We ran PBEsol on HSE06 geometries on Be on Ga's site next to Zr on Ga's site in beta-Ga2O3 (C2/m) (charge +1, spin 1/2, on the Ga site with 4 O at a mean 1.84 Å and the Ga site with 6 O at a mean 2.00 Å, about C1 symmetry) and found that its sum of Be atomic spin populations is -0.01 electrons, its sum of Ga atomic spin populations is -0.01 electrons, its sum of O atomic spin populations is 1.02 electrons and its sum of Zr atomic spin populations is 0.00 electrons.
We ran DD-PBE0 on HSE06 geometries on a Mg–Be defect pair (Mg_{Si}–Be_{Si}) in 4H-SiC (4H, charge state -1, S = 1/2, hh configuration on the Si sublattice, approx. C1 symmetry) (remark: may be spin-contaminated) and found that its sum of Be atomic spin populations is -0.01 electrons, its sum of C atomic spin populations is 0.92 electrons, its sum of Mg atomic spin populations is 0.07 electrons and its sum of Si atomic spin populations is 0.03 electrons.